Simulation summary

Sn2SeS (Pmn21), temperature: 300 by Boltzmann equation in r2SCAN+rVV10 -> average κ$_{L}$ at 300 K (BTE, r2SCAN) 1.75 W m⁻¹ K⁻¹, worst-direction phonon thermal conductivity k$_{ph}$ at 300 K (Boltzmann transport, r2SCAN) 0.78 W m⁻¹ K⁻¹, max-to-min anisotropy ratio of the phonon thermal conductivity at 300 K from r²SCAN BTE calculations 3.82, ⟨Γ/ω⟩ (phonon BTE, r2SCAN, 300 K) 2.10 %, fractional contribution of intermode tunnelling to κ$_{ph}$ at T = 300 K from the phonon Boltzmann equation in r2SCAN 4.00 %
orthorhombic Ba$_{2}$LaCu$_{3}$O$_{7}$ by r2SCAN meta-GGA -> crystallographic density D$_{x}$ 6.64 g/cc, cohesive energy (E$_{coh}$) 5.07 eV per atom, DOS(E$_{F}$) 0.231 per eV per atom